Simulation summary

Compound; Symmetry; Method; Formation energy relative to the convex hull [meV atom⁻¹]; Cohesive energy (E_coh) [eV atom⁻¹]; ρ [g/cm^3]
C10H8N2O4S; P-1, triclinic; r²SCAN+rVV10; 364; 4.98; 1.67